DFT results

Compound, Symmetry, Method, Remark, Result
tetragonal Hf2Cu2PbSiAs2, "P-4m2, tetragonal", LDA (VWN), -, DOS near EF (about ±0.2 eV) 0.145 states/eV per atom
rhombohedral Pd4Tl3, "R-3, rhombohedral", DFT-r2SCAN, -, DOS near EF (about ±0.4 eV) 0.360 states/eV per atom
triclinic C4H8N2O2Se, "P-1, triclinic", HSE06+D3, doubtful: the cell may not be fully relaxed, average electron effective mass 3.09 m_0
tetragonal AgAlSe2 (silver aluminium diselenide), "P4_2/m, tetragonal", DFT-PBEsol, -, C33 46.08 GPa; C44 1.90 GPa; Poisson's ratio (Hill) 0.308; longitudinal acoustic velocity (polycrystalline average) 2.026 km s⁻¹; transverse elastic wave velocity in the polycrystal 1.068 km s⁻¹; elastic-constant Debye temperature TD 117.0 K